First-principles data

Eu$_{2}$CN$_{2}$O$_{2}$ (#164) by TM → net magnetic moment μ 1.71 μB per atom